## tetragonal Al1 Na1 Se4 Si1 (I-4, No. 82)
DFT (r2SCAN) results
formation energy: -0.9 eV/atom

## orthorhombic Co1 Ir2 Nb1 (Amm2, No. 38)
rMS-RPBEl results
remark: doubtful: it includes the strain energy of another functional's geometry
formation energy: -0.5 eV/atom

## monoclinic As1 Be1 P1 Rb4 (Cm, No. 8)
DFT (PBEsol) results
formation energy: -0.4 eV/atom

## trigonal Al3 As1 In1 P3 (P3m1, No. 156)
SCAN+rVV10 results
formation energy: -0.6 eV/atom

## Ag3Ga2BiSe6 (C2/m)
vdW-DF results
remark: doubtful: it includes the strain energy of another functional's geometry
formation energy: -0.2 eV/atom

## monoclinic Al1 B1 Ga1 P3 (Cm, No. 8)
RPA@r2SCAN results
formation energy: -0.5 eV/atom

## tetragonal ordered Hg₀.₂₅Zn₀.₇₅Se (I-42m, No. 121)
hybrid DFT (HSE06) results
formation energy: -0.7 eV/atom

## tetragonal In1 Ni1 Pd1 Sb1 (P4mm, No. 99)
DFT (r2SCAN) results
formation energy: -0.2 eV/atom